First-principles data

[DFT-LDA] Ba3InSe4Cl (space group I4/mcm), neutral Ba vacancy (9-fold site), 36-atom cell (remark: doubtful: the moment doesn't fit the electron count, so bands are partly filled on this k-mesh): total magnetization of the cell = 0.740 μ_B, maximum local spin moment = 0.046 μ_B
[r²SCAN] indium monotelluride (InTe), neutral In monovacancy (V_In) in a sheet, 36-atom supercell: total magnetization of the cell = 1 μ_B, maximum local spin moment = 0.029 μ_B
[r²SCAN+rVV10] YInAlN3 (space group P21), Ca substituting for Y, 1 in 6: total magnetization of the cell = 1 μ_B, maximum local spin moment = 0.372 μ_B
[DFT-LDA] CrTe2I (space group C2/m), neutral Cr monovacancy (V_Cr), 24-atom supercell (remark: doubtful: the moment doesn't fit the electron count, so bands are partly filled on this k-mesh): total magnetization of the cell = 12.14 μ_B, maximum local spin moment = 3.459 μ_B
[r²SCAN] Bi2FeAlO6 (space group R-3), Cd dopant on a Fe site (Cd_Fe), substituted fraction x = 1/4 (remark: not the ground state): total magnetization of the cell = 14 μ_B, maximum local spin moment = 3.834 μ_B
[HSE] Ba4TaRu3O12 (space group R-3m), neutral O monovacancy (V_O) (next to 2 Ru), 40-atom supercell: total magnetization of the cell = 6 μ_B, maximum local spin moment = 1.412 μ_B
[GGA-PBEsol] iron (Fe) (space group Fm-3m), substitutional Li dopant (Li_Fe), substituted fraction x = 1/27 (remark: doubtful: the cells may be in different spin or electronic states, so their differences needn't come from the stated change): total magnetization of the cell = 7.156 μ_B
[GGA-PBEsol] ordered CdSn0.5Si0.5O3 (space group R3), Ga dopant on a Sn site (Ga_Sn), substituted fraction x = 1/4: total magnetization of the cell = 1 μ_B, maximum local spin moment = 0.091 μ_B
[r²SCAN] RbTlI2 (space group R3m), Hg substituting for Tl, 1 in 7: total magnetization of the cell = 1 μ_B, maximum local spin moment = 0.444 μ_B
[TASK] TiSn3S8 (space group P3m1), I dopant on a S site (I_S) (site 7 of 8), substituted fraction x = 1/24 (remark: doubtful): total magnetization of the cell = 0.083 μ_B, maximum local spin moment = 0.102 μ_B
[r²SCAN-L] Ta2VO6 (space group P42/mnm), Co dopant on a Ta site (Co_Ta), substituted fraction x = 1/8 (remark: not the ground state): total magnetization of the cell = 12 μ_B, maximum local spin moment = 2.608 μ_B
[HSE] GaBNP, Zn dopant on a Ga site (Zn_Ga) in a sheet, substituted fraction x = 1/8 (remark: doubtful): total magnetization of the cell = 1 μ_B